DFT results

According to DFT-PBEsol, HgZn6Se7 (space group R3m, #160) (remark: doubtful: the gap is so narrow that the bands may be inverted) has a hole effective mass mh* harmonically averaged over directions of 0.202 m₀.